Calculated properties

- As<sub>2</sub>K<sub>2</sub>V (Ibam): r2SCAN+rVV10 rms atomic displacement of potassium per Cartesian direction at 298 K 0.154 Å, rms atomic displacement of vanadium per Cartesian direction at 298 K 0.109 Å, rms atomic displacement of arsenic per Cartesian direction at 298 K 0.133 Å
- CuAu-ordered GaInSb<sub>2</sub>: r2SCAN+rVV10 rms atomic displacement of indium per Cartesian direction at 298 K 0.119 Å, rms atomic displacement of gallium per Cartesian direction at 298 K 0.115 Å, rms atomic displacement of antimony per Cartesian direction at 298 K 0.108 Å
- BaMnSe<sub>3</sub>Zn (Cmcm): r2SCAN+rVV10 rms atomic displacement of barium per Cartesian direction at 298 K 0.118 Å, rms atomic displacement of zinc per Cartesian direction at 298 K 0.108 Å, rms atomic displacement of manganese per Cartesian direction at 298 K 0.126 Å, rms atomic displacement of selenium per Cartesian direction at 298 K 0.105 Å
- CuLuO<sub>2</sub> (P6<sub>3</sub>/mmc): r2SCAN rms atomic displacement of lutetium per Cartesian direction at 298 K 0.081 Å, rms atomic displacement of copper per Cartesian direction at 298 K 0.116 Å, rms atomic displacement of oxygen per Cartesian direction at 298 K 0.082 Å
- BaCaFe<sub>4</sub>O<sub>8</sub> (P-31m): r2SCAN+U rms atomic displacement of barium per Cartesian direction at 298 K 0.107 Å, rms atomic displacement of calcium per Cartesian direction at 298 K 0.081 Å, rms atomic displacement of iron per Cartesian direction at 298 K 0.076 Å, rms atomic displacement of oxygen per Cartesian direction at 298 K 0.104 Å
- SrCa4S5 (C2/m): r2SCAN rms atomic displacement of strontium per Cartesian direction at 298 K 0.085 Å, rms atomic displacement of calcium per Cartesian direction at 298 K 0.090 Å, rms atomic displacement of sulfur per Cartesian direction at 298 K 0.087 Å
- AlO<sub>3</sub>V (P-1): r2SCAN+U rms atomic displacement of aluminum per Cartesian direction at 298 K 0.058 Å, rms atomic displacement of vanadium per Cartesian direction at 298 K 0.056 Å, rms atomic displacement of oxygen per Cartesian direction at 298 K 0.064 Å
- CsCu<sub>3</sub>O<sub>2</sub> (P-3m1): r2SCAN rms atomic displacement of cesium per Cartesian direction at 298 K 0.183 Å, rms atomic displacement of copper per Cartesian direction at 298 K 0.137 Å, rms atomic displacement of oxygen per Cartesian direction at 298 K 0.146 Å
- BGaO<sub>4</sub>Sn (Pnma): r2SCAN rms atomic displacement of gallium per Cartesian direction at 298 K 0.070 Å, rms atomic displacement of tin per Cartesian direction at 298 K 0.080 Å, rms atomic displacement of boron per Cartesian direction at 298 K 0.074 Å, rms atomic displacement of oxygen per Cartesian direction at 298 K 0.081 Å
- HP-B<sub>3</sub>KO<sub>5</sub>: r2SCAN rms atomic displacement of potassium per Cartesian direction at 298 K 0.137 Å, rms atomic displacement of boron per Cartesian direction at 298 K 0.075 Å, rms atomic displacement of oxygen per Cartesian direction at 298 K 0.086 Å
- IrSbSe<sub>4</sub> (C2/m): r2SCAN+rVV10 rms atomic displacement of iridium per Cartesian direction at 298 K 0.074 Å, rms atomic displacement of antimony per Cartesian direction at 298 K 0.088 Å, rms atomic displacement of selenium per Cartesian direction at 298 K 0.087 Å
- Cl<sub>11</sub>CsHg<sub>5</sub> (C2/m): r2SCAN+rVV10 rms atomic displacement of cesium per Cartesian direction at 298 K 0.182 Å, rms atomic displacement of mercury per Cartesian direction at 298 K 0.176 Å, rms atomic displacement of chlorine per Cartesian direction at 298 K 0.174 Å
- Al<sub>2</sub>Cu<sub>2</sub>S<sub>3</sub>Te (C2): r2SCAN rms atomic displacement of copper per Cartesian direction at 298 K 0.125 Å, rms atomic displacement of aluminum per Cartesian direction at 298 K 0.093 Å, rms atomic displacement of tellurium per Cartesian direction at 298 K 0.091 Å, rms atomic displacement of sulfur per Cartesian direction at 298 K 0.091 Å
- CHf<sub>2</sub>Sn MAX phase: r2SCAN rms atomic displacement of hafnium per Cartesian direction at 298 K 0.056 Å, rms atomic displacement of tin per Cartesian direction at 298 K 0.080 Å, rms atomic displacement of carbon per Cartesian direction at 298 K 0.065 Å
- F<sub>6</sub>SrW (P-1): r2SCAN+U rms atomic displacement of strontium per Cartesian direction at 298 K 0.109 Å, rms atomic displacement of tungsten per Cartesian direction at 298 K 0.097 Å, rms atomic displacement of fluorine per Cartesian direction at 298 K 0.144 Å
- CaF<sub>5</sub>In (C2/c): r2SCAN rms atomic displacement of calcium per Cartesian direction at 298 K 0.097 Å, rms atomic displacement of indium per Cartesian direction at 298 K 0.085 Å, rms atomic displacement of fluorine per Cartesian direction at 298 K 0.159 Å